At the HSE06 level, a neutral N-on-C antisite in a sheet of CoC4N2H4Cl2 (26-atom cell) shows a net spin moment of the cell of 5 μB and a largest spin moment on one atom of 2.691 μB.

According to PET-MAD-S 1.6+D3(BJ) (machine-learned potential), a P atom occupying a Te lattice site (site 2 of 2) in In4Te2SeS in R3m (1 in 8) has a substitution energy of 1.0 eV.